DFT results

We ran PET-MAD-S 1.6 (machine-learned potential) on NbRu4Ta2W (space group P4mm, no. 99) (pressure: 8 GPa) and found that its atomic volume is 15.0 Å³ per atom.
We ran CHGNet 0.3.0 (machine-learned potential) on RuW7 (space group Im-3m, no. 229) and found that its atomic volume is 16.0 Å³ per atom.